First-principles data

[r²SCAN+rVV10] CsLiPdBr6 (F-43m): field gradient Vzz at Br = 60.75 10²¹ V/m², asymmetry η of the gradient at Br = 0.12, quadrupole resonance frequency of ⁷⁹Br = 227.25 MHz, quadrupole coupling of ⁷⁹Br = 453.45 MHz